gas-phase dissociative ionization e⁻ + LaEt2(NH2) → LaEt2 + NH2⁺ + 2 e⁻; B2GP-PLYP-D3(BJ)//ωB97X-D3(BJ) (remark: not checked against measurements); thermodynamic energy threshold E_thr at 0 K: 15.14 eV